First-principles data

r²SCAN+rVV10 run on K3BiTe3 (space group P213) finished: energy above the convex hull = 0.0 meV per atom, cohesive energy Ec = 2.78 eV/atom, ρ_calc = 4.34 g/cm^3, E_form (SOC) = -0.926 eV/atom
r2SCAN meta-GGA run on CuMg3Ca2 (space group P6_3/mmc) finished: intraband plasma frequency = 4.42 eV, root-mean-square Fermi velocity = 5.10 ×10⁵ m/s, resistivity–mean free path product (ρλ) = 14.5 ×10⁻¹⁶ Ω m², minimum plasma frequency = 4.30 eV, highest plasma frequency ωp in any direction = 4.65 eV, resistivity × MFP along the best axis = 14.4 ×10⁻¹⁶ Ω m²
r²SCAN+U run on CoAc2LiO6 (space group I4/mmm) finished: number of 2p electrons per oxygen atom in filled states = 4.8, mean energy of the filled oxygen 2p states measured from the valence band edge = -1.96 eV
r2SCAN meta-GGA run on Al2Ni5Fe (space group Pbam) finished: number of 3d electrons per iron atom in filled states = 6.6, band center ε_3d − EF of occupied Fe states = -3.30 eV, number of 3d electrons per nickel atom in filled states = 8.9, band center ε_3d − EF of occupied Ni states = -2.14 eV, number of 3p electrons per aluminum atom in filled states = 2.5, band center ε_3p − EF of occupied Al states = -4.34 eV
r²SCAN+U run on Pb2CdNpO6 (space group P21/c) finished: Pb-site Vzz = -10.8 ×10²¹ V/m², ηQ(Pb) = 0.10, Cd-site Vzz = 6.87 ×10²¹ V/m², ηQ(Cd) = 0.73
r²SCAN+rVV10 run on Tl2CmP2S7 (space group C2/m) finished: effective electron mass in the b direction = 0.68 m0, electron mass 8° off the ab-plane normal = 1.4 m0, electron mass 8° off the a-axis = 3.3 m0
r2SCAN meta-GGA run on ZnCu4Rh (space group C2/m) finished: real permittivity ε′ at 633 nm = -7.7, ε″(633 nm) = 29
r2SCAN meta-GGA run on NiPdIn4 (space group I4/mcm) finished: number of 5p electrons per indium atom in filled states = 2.0, band center ε_5p − EF of occupied In states = -3.67 eV
r2SCAN meta-GGA run on Al2Ni4Y2La (space group C2/m) finished: interband imaginary permittivity ε″ at 3 eV = 12, interband imaginary permittivity ε″ at 5 eV = 5.3
r2SCAN meta-GGA run on Zn2IrGe (space group P6_3/mmc) finished: nearest-neighbour Ir–Ge distance = 2.40 Å, nearest-neighbour Ir–Zn distance = 2.64 Å
r2SCAN meta-GGA run on Cr2P (space group P-62m) finished: density of states at the Fermi level = 0.59 per eV per atom
r2SCAN meta-GGA run on Y2AuIn3 (space group Pmm2) finished: number of 4d electrons per yttrium atom in filled states = 2.1, band center ε_4d − EF of occupied Y states = -2.17 eV, number of 5d electrons per gold atom in filled states = 9.6, band center ε_5d − EF of occupied Au states = -4.96 eV, number of 5s electrons per indium atom in filled states = 1.1, band center ε_5s − EF of occupied In states = -6.29 eV